Ni3Sn-type MoRh3, at 300 K; r2SCAN (remark: metallic, and in good metals electrons carry most of the heat; the lattice part leaves out scattering by electrons, so may be too high); electronic part of the thermal conductivity at 300 K derived from the electrical resistivity via the W–F law: 37 W/mK; phonon thermal conductivity (κph): 18 W/mK; isotopically pure κph: 21 W/mK; lattice thermal conductivity at a grain size of 100 nm: 14 W/mK; thermal diffusivity of the lattice: 6.7 mm²/s; constant-volume volumetric heat capacity ρc_v: 2.77 MJ/(m³ K); heat-capacity-weighted anharmonic phonon linewidth as a percentage of frequency: 0.35